According to GGA-PBE, Hg₂SeSn₂Te₃ [P4/mmm] has a density of states N(E) averaged over approximately EF ± 0.2 eV of 0.405 states/eV per atom.